Simulation summary

Task: estimate the rev-vdW-DF2 result for Rh(acac) adsorbed on Rh(100) (acac: acetylacetonate).
Answer: shortest bond from adsorbate Rh to surface Rh 2.50 Å, shortest bond from adsorbate C to surface Rh 2.21 Å, shortest bond from adsorbate O to surface Rh 2.02 Å, longest C-C bond length within the adsorbate 1.51 Å, longest C-O bond length within the adsorbate 1.35 Å and Rh-O bond length within the adsorbate 1.95 Å